Simulation summary

compound	space group	system	functional	remark	result
B2 ZrCo	Pm-3m	-	PBE	doubtful	density of states within about 0.2 eV of the Fermi level 0.814 states/eV per atom
Ir2W3Ti3	Pmm2, orthorhombic	(001)-plane biaxial strain: +1.2%	PBEsol	-	density of states within about 0.2 eV of the Fermi level 0.629 states/eV per atom; energy relative to the unstrained cell 7.168 meV/atom; mean in-plane stress, positive in tension 6.394 GPa